Simulation summary

crystal & system & theory & remark & result \\
\hline
Hf2N2IBr & two-dimensional crystal & AM05 & doubtful & electron affinity 4.36 eV \\
indium(II) telluride (InTe) & two-dimensional crystal, 2L, θ = 180°, Te atop In & r2SCAN+D3(BJ) & - & calculated band gap 1.24 eV \\